DFT results

ThCr2Si2-type BaRh₂As₂(101), t_film = 3.8 Å by PBEsol → surface energy per unit area 1.08 J m⁻²